Formula  Symmetry  Functional  Net moment [μB/atom]
ZrSiS  P4/nmm  r2SCAN  0.0